Computed values

crystal  space group  system  method  lattice thermal conductivity (LTC) along the highest-LTC direction, HSE06-BTE, 300 K [W m⁻¹ K⁻¹]  average lattice thermal conductivity without isotope scattering at 300 K from the Boltzmann transport equation using HSE06 [W m⁻¹ K⁻¹]  four-phonon scattering fraction for heat-carrying phonons at 300 K (BTE, HSE06) [%]  phonon MFP at 50% of cumulative κL at 300 K from the HSE06 Boltzmann transport equation [nm]  lattice thermal conductivity κa at 300 K (Boltzmann transport, HSE06 hybrid functional) [W m⁻¹ K⁻¹]  HSE06 phonon thermal conductivity in the b direction at 300 K from Boltzmann transport theory [W m⁻¹ K⁻¹]
Ag2GaAlS4  I-4  temperature: 300  HSE06  1.37  1.30  27.4  40.9  1.37  1.37